First-principles data

crystal	space group	functional	harmonic average of the effective mass of holes over crystal directions [m_e]
YGaO2S	P4mm	LDA	0.690